Computed values

With r²SCAN+SOC, we obtain for the (110) surface of Ir2 V1 Zn1 in P4/mmm (5.9 Å film) a theoretical band gap of 0.00 eV.